Calculated properties

Within HSE, Ga2Se2Te [I41md, tetragonal] is found to have a calculated widest gap near the Fermi level of 2.659 eV and a calculated gap between filled and empty levels of 2.659 eV.

CrPd14Ga [P4/mmm, tetragonal] was studied in HSE12, where its density of states within about 0.4 eV of the Fermi level equals 0.418 states/eV per atom, its spin polarisation near the Fermi level equals 46.08 % and its largest spin moment on one atom equals 3.727 μB.

Within HSE, As substituting for Se in Mg6S5Se [C2/m] (1 in 6) is found to have a lattice constant a of 6.406 Å, a lattice constant b of 11.18 Å, a lattice constant c of 6.419 Å, a mean distance from the doped site to its 6 nearest neighbours of 2.695 Å and a change in volume per atom of 0.207 %.

The (111) surface of Cu2P [Fm-3m] (12.5 Å film) was studied in DFT-LDA (remark: doubtful: it includes the strain energy of another functional's geometry), where its surface energy equals 0.91 J/m².

A neutral P vacancy in CrPO5 [Cc] (28-atom cell) was studied in r2SCAN+rVV10, where its net spin moment of the cell equals 1 μB and its largest spin moment on one atom equals 0.354 μB.

Within EAM (force field), a (100)-oriented Zr6PtPd surface [I4/mmm, tetragonal] (9.3 Å thin film) is found to have a surface energy of 1.43 J/m².

Sb substituting for Sn (site 1 of 4) in Sn2Si3 [Cm] (1 in 12) was studied in vdW-DF3-opt2, where its density of states within about 0.4 eV of the Fermi level equals 0.205 states/eV per atom.

Within GGA-PBEsol, a (10-11)-oriented HfV6Sn6 surface [P6/mmm, hexagonal] (12.4 Å thin film) is found to have a density of states within about 0.2 eV of the Fermi level of 0.717 states/eV per atom.

Within HSE, a neutral H interstitial defect in Sc8Ta [I4/mmm, tetragonal] (27-site supercell, μ_Ta at the Ta-rich limit) (remark: doubtful: it includes the strain energy of another functional's geometry) is found to have a formation energy of -0.71 eV.

Within PET-OMat-S (machine-learned potential), the neutral N vacancy (site 1 of 6) in TiTa3W2N6 [P3m1, trigonal] (supercell size: 48 atoms, reference: pure elements) is found to have a formation energy of 4.09 eV.

The (100) surface of Pd5Se [C2/m] (3.8 Å film) was studied in r2SCAN+SOC, where its surface energy equals 1.53 J/m².

A neutral La vacancy (10-fold site) in La3Pt2 [R-3] (30-atom cell, La-rich) was studied in r2SCAN+SOC (remark: doubtful: it includes the strain energy of another functional's geometry), where its formation energy equals 0.80 eV.

Within HSE12, a (010)-oriented Au8Ag3Al2 surface [Cmmm, orthorhombic] (7.5 Å thin film) (remark: doubtful: the k-mesh, or the interpolation on it, may be too coarse) is found to have a work function of 4.20 eV.

Within r²SCAN, substitutional Cl on the Te site (next to 2 Mn and 1 Ti) in a sheet of Ti2MnTe6 (1-in-18 replacement) is found to have a lattice constant a of 3.811 Å, a lattice constant b of 19.64 Å, a height between the outermost atoms of 3.463 Å, a mean distance from the doped site to its 3 nearest neighbours of 2.614 Å and a change in area per atom of -0.593 %.

Within r2SCAN+rVV10, Bi substituting for Mn in Mn2V3O8 [C2/m] (1 in 4) (remark: doubtful: it includes the strain energy of another functional's geometry) is found to have a substitution energy of 2.32 eV.

Within rVV10, a two-dimensional (2D) nanosheet of Sn2HfSiO6 [R3, rhombohedral] (2-layer-thick film) (remark: doubtful) is found to have an ionization energy of 5.00 eV.

Within AM05, a neutral Pt-on-Si antisite in CaPt4Si2 [P42/mnm] (28-atom cell) is found to have a density of states within about 0.4 eV of the Fermi level of 0.423 states/eV per atom.

YAgSnTe3 [P21/m, monoclinic] was studied in r²SCAN, where its formation energy equals -0.78 eV per atom.

Neutral Pt on the S site (site 6 of 6) in HfNbPtS6 [P3m1, trigonal] (supercell size: 36 atoms, reference: pure elements) was studied in r2SCAN+D3(BJ), where its formation energy equals 2.41 eV.

Within GAM, substitutional Lu on the Ba site in double perovskite Ba2CdReO6 (1-in-8 replacement) is found to have a density of states within about 0.4 eV of the Fermi level of 0.361 states/eV per atom, a spin polarisation near the Fermi level of 84.97 %, a net spin moment of the cell of 5 μB and a largest spin moment on one atom of 0.928 μB.

Within DD-PBE0, Sn substituting for Bi in Ca2BiSbO6 [R3] (1 in 4) is found to have a calculated widest gap near the Fermi level of 1.572 eV, a calculated gap between filled and empty levels of 1.449 eV, a net spin moment of the cell of 1 μB and a largest spin moment on one atom of 0.203 μB.

Substitutional Hf on the In site in Ti2InN [P63/mmc, hexagonal] (doped with 12.5% hafnium) was studied in rMS-RPBEl, where its density of states within about 0.4 eV of the Fermi level equals 0.567 states/eV per atom.

Within HSE, a (010)-oriented Pb3CdSeTe3 surface [Amm2, orthorhombic] (22.0 Å thin film) is found to have a distance between the film's outermost nuclei of 21.93 Å and a shortest distance between two atoms of 2.623 Å.

Within r²SCAN, a neutral Ge-on-Ti antisite (8-fold site) in Zr5Ti5Ge6 [Amm2] (32-atom cell, from the pure elements) is found to have a formation energy of 2.28 eV.

Within optB88-vdW, substitutional vanadium on the Sn site in NbSnS2Se2 [P-3m1, trigonal] (1-in-4 replacement) (remark: doubtful: it includes the strain energy of another functional's geometry) is found to have a substitution energy of -1.42 eV.

a (10-10)-oriented CsVI3 surface [P63/mmc, hexagonal] (20.7 Å thin film) was studied in mBEEF (remark: not the ground state), where its electron affinity equals 2.37 eV.

ScHfTe4 [P2/m] was studied in PET-MAD-S 1.6 (machine-learned potential) (remark: doubtful: it includes the strain energy of another functional's geometry), where its formation energy equals -1.03 eV per atom.

Within HSE, ZnCdSn2O6 [R32, rhombohedral] is found to have a density of 7.127 g/cm³, a mean distance to the nearest neighbour of 2.026 Å, a lattice constant a of 5.430 Å, a lattice constant c of 13.99 Å, a mean distance from Cd to its 3 nearest neighbours of 2.132 Å and a mean distance from Zn to its 3 nearest neighbours of 1.976 Å.

Substitutional Sb on the Ge site in Cu2Sb-type MnAlGe (1-in-8 replacement) was studied in DFT-LDA, where its density of states within about 0.4 eV of the Fermi level equals 0.484 states/eV per atom, its spin polarisation near the Fermi level equals 4.62 %, its net spin moment of the cell equals 18.76 μB and its largest spin moment on one atom equals 2.660 μB.

Sb2H8IBr [P4mm] was studied in vdW-DF3-opt2, where its calculated band gap equals 2.82 eV.

Within r²SCAN, substitutional O on the B site in AlB2-type YbB2 (1-in-36 replacement) is found to have a lattice constant a of 3.243 Å, a lattice constant c of 3.821 Å and a change in volume per atom of 0.577 %.

a (010)-oriented MnB4 surface [Pnnm, orthorhombic] (10.7 Å thin film) was studied in mBEEF (remark: doubtful), where its magnetic moment equals 0.21 μB per atom.